Computed values

According to r2SCAN+U, cesium chromium plutonium oxide (CsCrPuO₆) (space group Imma) has a Cr 3d PDOS at E_F (states/eV/Cr atom) of 0.28, a Pu 6d PDOS at E_F (states/eV/Pu atom) of 0.003, a Pu 5f PDOS at E_F (states/eV/Pu atom) of 0.039 and an O 2p PDOS at E_F (states/eV/O atom) of 0.054. According to DFT (r2SCAN), the Sr-Ag-In compound Sr₂Ag₂In₃ (space group C2/m) has a Sr 4d PDOS at E_F (states/eV/Sr atom) of 0.47, an Ag 4d PDOS at E_F (states/eV/Ag atom) of 0.048, an In 5s PDOS at E_F (states/eV/In atom) of 0.063 and an In 5p PDOS at E_F (states/eV/In atom) of 0.43. At the DFT (r2SCAN) level, the Cu-Ag-Sn compound CuAgSn (space group F4̄3m) shows a Cu 3d PDOS at E_F (states/eV/Cu atom) of 0.095, an Ag 4d PDOS at E_F (states/eV/Ag atom) of 0.073, a Sn 5s PDOS at E_F (states/eV/Sn atom) of 0.062 and a Sn 5p PDOS at E_F (states/eV/Sn atom) of 0.61. At the DFT (r2SCAN) level, the V-Fe-Ni compound V₂FeNi₉ (space group P4/mmm) shows a V 3d PDOS at E_F (states/eV/V atom) of 1.70, a Fe 3d PDOS at E_F (states/eV/Fe atom) of 0.40 and a Ni 3d PDOS at E_F (states/eV/Ni atom) of 0.41. According to DFT (r2SCAN), lithium ytterbium sulfide (LiYbS₂) (space group R3̄m) has an Yb 5d PDOS at E_F (states/eV/Yb atom) of 0.011, an Yb 4f PDOS at E_F (states/eV/Yb atom) of 1.32 and a S 3p PDOS at E_F (states/eV/S atom) of 0.20. At the DFT (r2SCAN) level, Hf4PN3 (space group P63/mmc) shows a Hf 5d PDOS at E_F (states/eV/Hf atom) of 0.27, a P 3p PDOS at E_F (states/eV/P atom) of 0.067 and a N 2p PDOS at E_F (states/eV/N atom) of 0.050. According to DFT (r2SCAN), the Y-Zr-Ir compound Y₂ZrIr₂ (space group Immm) has an Y 4d PDOS at E_F (states/eV/Y atom) of 0.60, a Zr 4d PDOS at E_F (states/eV/Zr atom) of 1.19 and an Ir 5d PDOS at E_F (states/eV/Ir atom) of 0.28. At the DFT (r2SCAN) level, the Ba-Pd-Zn-Ga compound BaPdZn₂Ga (space group Imm2) shows a Ba 5d PDOS at E_F (states/eV/Ba atom) of 0.51, a Pd 4d PDOS at E_F (states/eV/Pd atom) of 0.21, a Zn 3d PDOS at E_F (states/eV/Zn atom) of 0.008, a Ga 4s PDOS at E_F (states/eV/Ga atom) of 0.058 and a Ga 4p PDOS at E_F (states/eV/Ga atom) of 0.71. According to DFT (r2SCAN), the Sr-Pt-Al compound Sr₃Pt₅Al₆ (space group Pmmn) has a Sr 4d PDOS at E_F (states/eV/Sr atom) of 0.38, a Pt 5d PDOS at E_F (states/eV/Pt atom) of 0.24 and an Al 3p PDOS at E_F (states/eV/Al atom) of 0.52. According to DFT (r2SCAN), the Mn-Co compound MnCo₈ (space group I4/mmm) has a Mn 3d PDOS at E_F (states/eV/Mn atom) of 0.31 and a Co 3d PDOS at E_F (states/eV/Co atom) of 0.51. At the DFT (r2SCAN) level, the Sc-Mg-Zn compound ScMgZn₃ (space group Cmcm) shows a Sc 3d PDOS at E_F (states/eV/Sc atom) of 1.18 and a Zn 3d PDOS at E_F (states/eV/Zn atom) of 0.011. At the DFT (r2SCAN) level, BaPt3Ga4 (space group P4/mmm) shows a Ba 5d PDOS at E_F (states/eV/Ba atom) of 0.51, a Pt 5d PDOS at E_F (states/eV/Pt atom) of 0.26, a Ga 4s PDOS at E_F (states/eV/Ga atom) of 0.070 and a Ga 4p PDOS at E_F (states/eV/Ga atom) of 0.38.